clean Ir(111), Si atom (in C4H12N2Si; bonded to 2 N, and to 2 Ir of the surface) of reacted SiH2(NMe2)2 (split into C4H12N2Si (on Ir) and 2 × H (on Ir)), surface coverage 0.98 nm⁻² by r2SCAN ΔSCF on r2SCAN+rVV10 geometries (remark: not checked against measurements; other products may be lower) → core-level Si 2p3/2 binding-energy shift (relative to Si bonded to 2 H and 2 N in gaseous SiH2(NMe2)2, after adding the adsorbate-free surface's work function) -0.84 eV, initial-state part of the Si 2p3/2 shift (relative to Si bonded to 2 H and 2 N in gaseous SiH2(NMe2)2, after adding the adsorbate-free surface's work function) 2.21 eV, final-state (screening) part of the Si 2p3/2 shift (relative to Si bonded to 2 H and 2 N in gaseous SiH2(NMe2)2, after adding the adsorbate-free surface's work function) -3.05 eV
clean W(110), Si atom (in ClSi; bonded to Cl, and to 4 W of the surface) of reacted SiCl2 (split into ClSi (on W) and Cl (on W)), surface coverage 0.88 nm⁻² by r2SCAN ΔSCF on r2SCAN+rVV10 geometries (remark: not checked against measurements; other products may be lower) → core-level Si 2p3/2 binding-energy shift (relative to Si bonded to 2 Cl in gaseous SiCl2, after adding the adsorbate-free surface's work function) -5.04 eV, initial-state part of the Si 2p3/2 shift (relative to Si bonded to 2 Cl in gaseous SiCl2, after adding the adsorbate-free surface's work function) -1.13 eV, final-state (screening) part of the Si 2p3/2 shift (relative to Si bonded to 2 Cl in gaseous SiCl2, after adding the adsorbate-free surface's work function) -3.91 eV
amorphous InGaZnO<sub>4</sub> with 6.9 OH groups/nm², Si atom (in ClH2OSi; bonded to H, O and Cl, and to O of the surface) of the adsorbed product of the step O-SiHCl2* + H2O → O-SiHCl(OH)* + HCl (earlier: SiHCl3 binds at O-H and loses Cl as HCl), surface coverage 0.86 nm⁻² by r2SCAN ΔSCF on r2SCAN+rVV10 geometries (remark: not checked against measurements; one small patch, and a learned potential made the glass; the surface is metastable, as it has a lower form; the product may have lower forms) → core-level Si 2p3/2 binding-energy shift (relative to Si bonded to H and 3 Cl in gaseous SiHCl3) -2.68 eV, initial-state part of the Si 2p3/2 shift (relative to Si bonded to H and 3 Cl in gaseous SiHCl3) -1.99 eV, final-state (screening) part of the Si 2p3/2 shift (relative to Si bonded to H and 3 Cl in gaseous SiHCl3) -0.69 eV
sphalerite-type ZnS(110) with one H<sub>2</sub>S for each top-layer Zn, one third of them dissociated into SH and H, Si atom (in Cl5Si2; bonded to 2 Cl and Si, and to S of the surface) of the adsorbed product of the step S-H* + Si2Cl6 → S-Si(SiCl3)Cl2* + HCl (SiCl3 = trichlorosilyl), surface coverage 0.82 nm⁻² by r2SCAN ΔSCF on r2SCAN+rVV10 geometries (remark: not checked against measurements; the surface is metastable, as it has a lower form; the product may have lower forms) → core-level Si 2p3/2 binding-energy shift (relative to Si bonded to 3 Cl and Si in gaseous Si2Cl6) -2.22 eV, initial-state part of the Si 2p3/2 shift (relative to Si bonded to 3 Cl and Si in gaseous Si2Cl6) -0.83 eV, final-state (screening) part of the Si 2p3/2 shift (relative to Si bonded to 3 Cl and Si in gaseous Si2Cl6) -1.39 eV
θ-TaN(0001), with a full layer of NH in the places of the next N, Si atom (in C3H9Si; bonded to 3 C, and to N of the surface) of the adsorbed product of the step N-H* + SiMe3(NMe2) → N-SiMe3* + HNMe2, surface coverage 1.12 nm⁻² by r2SCAN ΔSCF on r2SCAN+rVV10 geometries (remark: not checked against measurements; an idealized termination; the program warned about the relaxation's electronic state; the slab is probably too thin, so it may be 0.4 eV off; the product may have lower forms; the hole is probably overscreened in this small cell) → core-level Si 2p3/2 binding-energy shift (relative to Si bonded to N and 3 C in gaseous SiMe3(NMe2), after adding the adsorbate-free surface's work function) -2.49 eV, final-state (screening) part of the Si 2p3/2 shift (relative to Si bonded to N and 3 C in gaseous SiMe3(NMe2), after adding the adsorbate-free surface's work function) -1.94 eV
fluorinated wurtzite ZnO(10-10) with 11.9 F per nm², Si atom (in H2ISi; bonded to 2 H and I, and to F of the surface) of reacted SiH2I2 (split into FH2ISi (with F from the slab, with no bond to the surface) and I (on Zn)), surface coverage 0.75 nm⁻² by r2SCAN ΔSCF on r2SCAN+rVV10 geometries (remark: not checked against measurements; the surface is metastable, as it has a lower form; other products may be lower) → core-level Si 2p3/2 binding-energy shift (relative to Si bonded to 2 H and 2 I in gaseous SiH2I2) 0.37 eV, initial-state part of the Si 2p3/2 shift (relative to Si bonded to 2 H and 2 I in gaseous SiH2I2) 0.71 eV, final-state (screening) part of the Si 2p3/2 shift (relative to Si bonded to 2 H and 2 I in gaseous SiH2I2) -0.34 eV
HfO<sub>2</sub>(001) (monoclinic, fluorinated, bridging F: 7.6 nm⁻²), Si atom (bonded to N and 3 C; one of 2 alike) of intact adsorbed SiMe3(NHSiMe3), surface coverage 0.95 nm⁻² by HSE06 ΔSCF on r2SCAN+rVV10 geometries (remark: not checked against measurements; one of several forms of this termination; the surface is metastable, as it has a lower form) → core-level Si 2p3/2 binding-energy shift (relative to Si bonded to N and 3 C in gaseous SiMe3(NHSiMe3)) 0.11 eV
bare bixbyite In2O3(111), Si atom (in Cl2HSi; bonded to H and 2 Cl, and to O of the surface) of reacted SiHCl3 (split into Cl2HSi (on O) and Cl (on In)), coverage 0.56 per nm² by PBEsol ΔSCF on r2SCAN+rVV10 geometries (remark: not checked against measurements; other products may be lower) → core-level Si 2p3/2 binding-energy shift (relative to Si bonded to H and 3 Cl in gaseous SiHCl3) -1.33 eV
beta-Si<sub>3</sub>N<sub>4</sub> (0001) (clean surface), Si atom (bonded to 4 F, and to N of the surface) of intact adsorbed SiF4, surface coverage 0.67 nm⁻² by HSE06 ΔSCF on r2SCAN+rVV10 geometries (remark: not checked against measurements; the surface is metastable, as it has a lower form; partly dissociated, with a bond stretched by over 18%; at best metastable, as a reacted form is lower) → core-level Si 2p3/2 binding-energy shift (relative to Si bonded to 4 F in gaseous SiF4) -0.95 eV
bare 4H-polytype SiC(11-20), Si atom (in Cl3Si; bonded to 3 Cl, and to C of the surface) of reacted SiCl4 (split into Cl3Si (on C and Si) and Cl (on Si)), surface coverage 0.93 nm⁻² by HSE06 ΔSCF on r2SCAN+rVV10 geometries (remark: not checked against measurements; other products may be lower; less sure, as electrons probably drifted into a level that the hole pulls down) → core-level Si 2p3/2 binding-energy shift (relative to Si bonded to 4 Cl in gaseous SiCl4) -1.52 eV
α-cristobalite SiO2(101) with 4.9 single silanols per nm², Si atom (in C3H9O4Si; bonded to H and 2 O, and to O of the surface) of the adsorbed product of the step O-SiHMe(OEt)* + O3 → O-SiH(OEt)(OOOMe)* (earlier: SiHMe(OEt)2 binds at O-H and loses OEt as EtOH), coverage 0.61 per nm² by r2SCAN ΔSCF on r2SCAN+rVV10 geometries (remark: not checked against measurements; the product may have lower forms) → core-level Si 2p3/2 binding-energy shift (relative to Si bonded to H, 2 O and C in gaseous SiHMe(OEt)2) 1.08 eV, initial-state part of the Si 2p3/2 shift (relative to Si bonded to H, 2 O and C in gaseous SiHMe(OEt)2) 1.61 eV, final-state (screening) part of the Si 2p3/2 shift (relative to Si bonded to H, 2 O and C in gaseous SiHMe(OEt)2) -0.53 eV
bare TiN(100), Si atom (in H2ISi; bonded to 2 H and I, and to Ti of the surface) of the adsorbed product of the step SiH2I2 → SiH2I* + I*, coverage 0.86 per nm² by r2SCAN ΔSCF on r2SCAN+rVV10 geometries (remark: not checked against measurements; the program warned about the relaxation's electronic state; the product may have lower forms) → core-level Si 2p3/2 binding-energy shift (relative to Si bonded to 2 H and 2 I in gaseous SiH2I2, after adding the adsorbate-free surface's work function) -5.15 eV, initial-state part of the Si 2p3/2 shift (relative to Si bonded to 2 H and 2 I in gaseous SiH2I2, after adding the adsorbate-free surface's work function) -2.76 eV, final-state (screening) part of the Si 2p3/2 shift (relative to Si bonded to 2 H and 2 I in gaseous SiH2I2, after adding the adsorbate-free surface's work function) -2.39 eV
GaAs(100)-(2×2), ending in As dimers with one H each, Si atom (in C5H16NSi, which has no bond to the surface; bonded to 3 C and N) of reacted SiMe3(NMe2) (turned into C5H16NSi (with H from the slab, with no bond to the surface)), surface coverage 0.78 nm⁻² by HSE06 ΔSCF on r2SCAN+rVV10 geometries (remark: not checked against measurements; other products may be lower) → core-level Si 2p3/2 binding-energy shift (relative to Si bonded to N and 3 C in gaseous SiMe3(NMe2)) 1.26 eV
clean C54 TiSi<sub>2</sub>(001) surface, Si atom (bonded to 2 Cl, and to 2 Si and 2 Ti of the surface) of intact adsorbed SiCl2, surface coverage 0.64 nm⁻² by PBEsol ΔSCF on r2SCAN+rVV10 geometries (remark: not checked against measurements; the thin slab distorts; the surface is metastable, as it has a lower form; at best metastable, as a reacted form is lower) → core-level Si 2p3/2 binding-energy shift (relative to Si bonded to 2 Cl in gaseous SiCl2, after adding the adsorbate-free surface's work function) -4.86 eV
beta-Ga<sub>2</sub>O<sub>3</sub> (010) (clean surface), Si atom (in H8NSi3; bonded to 3 H and N; Si-N 1.78 Å) of reacted trisilylamine (split into H8NSi3 (on Ga and O) and H (on Ga)), surface coverage 0.73 nm⁻² by HSE06 ΔSCF on r2SCAN+rVV10 geometries (remark: not checked against measurements; the surface is metastable, as it has a lower form; other products may be lower) → core-level Si 2p3/2 binding-energy shift (relative to Si bonded to 3 H and N in gaseous SiH3(NSi2H6)) 0.86 eV
hydroxylated α-Al2O3(0001), with 15.3 bridging OH per nm², Si atom (in a molecule with no bond to the surface; bonded to N and 3 C) of intact adsorbed SiMe3(NEt2), coverage 0.73 per nm² by HSE06 ΔSCF on r2SCAN+rVV10 geometries (remark: not checked against measurements) → core-level Si 2p3/2 binding-energy shift (relative to Si bonded to N and 3 C in gaseous SiMe3(NEt2)) -0.61 eV
bare Pnma-NiSi(010) (shortest cell edge along b), surface Si atom (bonded to 4 Ni and Si, and to C of the adsorbate; 0.1 Å above the adsorbate-free surface's top heavy atom) beside adsorbed MgCp2 (with a ligand detached from its metal), surface coverage 0.89 nm⁻² by r2SCAN ΔSCF on r2SCAN+rVV10 geometries (remark: its lab check passed, but had no case like this; the thin slab distorts; the surface is metastable, as it has a lower form; partly dissociated, with a bond stretched by over 18%; at best metastable, as a reacted form is lower) → core-level Si 2p3/2 binding-energy shift (relative to the substrate's own line) 0.03 eV, initial-state part of the Si 2p3/2 shift (relative to the substrate's own line) 0.08 eV, final-state (screening) part of the Si 2p3/2 shift (relative to the substrate's own line) -0.05 eV
Si<sub>0.5</sub>Ge<sub>0.5</sub>(100) with every Si–Ge dimer saturated by OH (on Si) and H (on Ge), adjacent dimers in a row oppositely oriented, Si atom (in Cl5Si2; bonded to 3 Cl and Si) of the adsorbed product of the step O-H* + Si2Cl6 → O-Si(SiCl3)Cl2* + HCl (SiCl3 = trichlorosilyl), surface coverage 0.82 nm⁻² by HSE06 ΔSCF on r2SCAN+rVV10 geometries (remark: not checked against measurements; one random arrangement of the alloy; the product may have lower forms) → core-level Si 2p3/2 binding-energy shift (relative to Si bonded to 3 Cl and Si in gaseous Si2Cl6) -1.42 eV
clean Ta(110), Si atom (in ClSi; bonded to Cl, and to 4 Ta of the surface) of reacted Si2Cl6 (split into ClSi (on Ta), 5 × Cl (on Ta) and Si (on Ta)), surface coverage 0.81 nm⁻² by r2SCAN ΔSCF on r2SCAN+rVV10 geometries (remark: not checked against measurements; other products may be lower) → core-level Si 2p3/2 binding-energy shift (relative to Si bonded to 3 Cl and Si in gaseous Si2Cl6, after adding the adsorbate-free surface's work function) -5.42 eV, initial-state part of the Si 2p3/2 shift (relative to Si bonded to 3 Cl and Si in gaseous Si2Cl6, after adding the adsorbate-free surface's work function) -2.26 eV, final-state (screening) part of the Si 2p3/2 shift (relative to Si bonded to 3 Cl and Si in gaseous Si2Cl6, after adding the adsorbate-free surface's work function) -3.16 eV
clean Al(111), Si atom (bonded to 4 O) of intact adsorbed Si(OEt)4, surface coverage 0.91 nm⁻² by r2SCAN ΔSCF on r2SCAN+rVV10 geometries (remark: not checked against measurements; the hole is probably overscreened in this small cell) → core-level Si 2p3/2 binding-energy shift (relative to Si bonded to 4 O in gaseous Si(OEt)4, after adding the adsorbate-free surface's work function) 0.36 eV, final-state (screening) part of the Si 2p3/2 shift (relative to Si bonded to 4 O in gaseous Si(OEt)4, after adding the adsorbate-free surface's work function) -1.67 eV
(2×2)-O/Ru(0001) (0.25 ML, hcp hollow), Si atom (in Cl3Si; bonded to 3 Cl, and to 2 Ru of the surface) of the adsorbed product of the step Si2Cl6 → SiCl3* + SiCl3* (SiCl3 = trichlorosilyl), surface coverage 0.99 nm⁻² by RPBE ΔSCF on r2SCAN+rVV10 geometries (remark: not checked against measurements; the product may have lower forms) → core-level Si 2p3/2 binding-energy shift (relative to Si bonded to 3 Cl and Si in gaseous Si2Cl6, after adding the adsorbate-free surface's work function) -2.36 eV